Q: What does r²SCAN+rVV10//rev-vdW-DF2 give for Ni(Me-amd)2 adsorbed on Ni-terminated δ-Ni2Si(100) (axes b < a < c) precovered with 6.4 CH3 per nm² (1.57 nm² cell, Me-amd: N,N'-dimethylacetamidinate) (remark: the same calculation in rev-vdW-DF2 missed its lab check on clean surfaces; the surface itself rearranges; the layer rearranges into a higher form than its reference, and a lower one may exist)?
A: The E_ads (negative if bound) is -1.98 eV and the change in adsorption energy relative to the clean surface (positive = weaker binding) is 2.64 eV.

Q: What does RPBE//rev-vdW-DF2 give for the reaction cyclo[C(CC)CCHCHCH]* → cyclo[CCCHCHCH]* + C2* on Al/Ir-terminated IrAl(110) (remark: a much lower path may exist)?
A: The activation barrier relative to the adsorbed reactant is 1.66 eV.

Task: estimate the ωB97X-D3(BJ) result for gaseous BMe(NH2) (name: amido(methyl)boron).
Answer: net Hirshfeld charge on the B atom 0.08 e, q_Hirshfeld(CH₃) -0.08 e, Hirshfeld fragment charge of the amide (NH2) ligand 0.00 e, Hirshfeld spin population on the B atom 0.77, net Hirshfeld spin population (α − β) on Me 0.12 and Hirshfeld spin population ρs(amido) 0.11

Task: estimate the HSE06 ΔSCF on r²SCAN+rVV10 geometries result for a C atom (in a molecule with no bond to the surface; bonded to 2 H and 2 C) of intact adsorbed (3-aminopropyl)triethoxysilane on OH-terminated amorphous SiO2 (4.1 OH nm⁻²) (coverage = 0.69/nm2) (remark: its lab check passed, but had no case like this; one small patch, and a learned potential made the glass; the surface is metastable, as it has a lower form).
Answer: BE(C 1s) relative to E_vac of the surface prior to adsorption (single-line experimental calibration) 290.68 eV

Task: estimate the r²SCAN+rVV10 result for layered perovskite Sr3Ti2O7 (Ruddlesden-Popper type) with Ca occupying 4 of the Sr sites in every 2 formula units (lowest arrangement found, stress-free, space group Cmc21, the ideal Ruddlesden-Popper cell's axes a ≤ b) (remark: this method missed its lab check; the cell is polar, so this may be a frozen ferroelectric's response).
Answer: soft-mode frequency along the a axis 47 1/cm, frequency of the b-polarised soft phonon 47 1/cm, c-axis soft-mode frequency 205 1/cm, soft-mode fraction of the ionic dielectric tensor component ε_ion,aa 0.35, fraction of the b-axis ionic permittivity due to the soft mode 0.35 and fractional soft-mode contribution to ε_ion along c 0.27

Q: What does ωB97M-V/SMD//B3LYP-D4 with 12 explicit outer waters give for the aqueous-phase ligand substitution [Sn(H2O)5]²⁺ + C5H7O2⁻ → [Sn(C5H7O2)(H2O)2]⁺ + 3 H2O (ligand, in any protonation state: acetylacetonate) (remark: this method missed its lab check; the method's mean absolute error on like measurements is 1.8 log units)?
A: The log10 of the stability constant at 25 °C is 6.2 and the standard free energy of reaction (ΔG°_r, 25 °C) is -35.3 kJ mol⁻¹.

Q: What does transition-state theory on r²SCAN+rVV10 give for MoCl5 adsorbed on a full inhibitor layer of methanethiol (bound by MeSH → CH3S* + ½ H2; 6.2 per nm²), less one molecule per cell, on clean TiN(100) (slab cell with a surface area of 1.78 nm²) (remark: not checked against measurements; it binds more strongly between the inhibitors; its electronic state is in doubt; the adsorbed precursor is ionized, so this holds only at about one per cell; with estimated vibrations)?
A: The Arrhenius activation energy of molecular desorption at 400 °C is 1.37 eV, the log10(A_des / s⁻¹) for molecular desorption at 400 °C is 16.8, the lg(k_des/s⁻¹), molecular desorption, T = 250 °C is 3.6, the lg(k_des/s⁻¹), molecular desorption, T = 400 °C is 6.6 and the lg(k_des/s⁻¹), molecular desorption, T = 550 °C is 8.4.

Task: estimate the HSE06-D3(BJ)//r²SCAN+rVV10 result for the reaction SiCl2(g) + Cl* → SiCl3* (insertion in a surface bond) at a surface Si atom on Cl-covered Si(001)-(2×1) whose reaction site has one C atom directly underneath (lateral cell area of 2.36 nm²) (remark: not checked against measurements).
Answer: adsorption energy of the reactant before it reacts (negative values mean binding) -0.40 eV and overall reaction energy, from the separated reactants to the product -1.44 eV

Q: What does HSE06 hybrid DFT give for O interstitial in an amorphous In-Zn mixed oxide (In:Zn = 5:1 by moles of metal) (site that forms a peroxide in charge state 0, with O–In bond lengths of 2.16 and 2.24 Å for one O and 2.16 and 2.28 Å for the other, EF at the CBM, referenced to ½O2) (remark: a learned potential made the glass; not checked against measurements, and a related check on crystals missed; one site in one model; includes a lasting rearrangement of the glass)?
A: The formation energy in charge state -2 is -0.07 eV.

Q: What does PBE0-D3(BJ) give for the gas-phase reaction Ta(N(CH3)2)5 → Ta(CH3NCH2)(N(CH3)2)3 + HN(CH3)2?
A: The imaginary frequency of the transition state (magnitude) is 1446 1/cm, the breaking C-H bond distance at the TS is 1.418 angstrom, the breaking Ta-N bond distance at the TS is 2.277 angstrom and the N-H bond length in the transition state (forming bond) is 1.358 angstrom.

Task: estimate the harmonic transition-state theory on RPBE//rev-vdW-DF2 result for the reaction Ru(C2H5)Cp(CO)2* + O* → Ru(cyclo[CCHCHCHCH])(C2H5)(CO)2* + OH* on Ru(10-11) (remark: a lower minimum lies just before the saddle).
Answer: log10 of the forward rate constant in s⁻¹ at 200 °C, per site at unit coverages 3.8, log10 of the forward rate constant in s⁻¹ at 300 °C, per site at unit coverages 5.4 and log10 of the forward rate constant in s⁻¹ at 400 °C, per site at unit coverages 6.6

Task: estimate the r²SCAN with spin–orbit coupling + Boltzmann transport with a constant mean free path result for tetragonal Al2 Ru1 (#139) (r2SCAN-relaxed structure) (remark: not checked against measurements; its Fermi surface is small, so slight doping could change this greatly; it has a gap, or nearly one, in some functional, so may be no metal).
Answer: three-axis average of the transverse orbital MR at a field-mean free path product of 100 T nm 4.1 %, three-axis average of the transverse orbital MR at a field-mean free path product of 1000 T nm 280 %, three-axis-averaged longitudinal orbital magnetoresistance at Bλ = 100 T·nm 0.25 % and three-axis-averaged longitudinal orbital magnetoresistance at Bλ = 1000 T·nm 3.9 %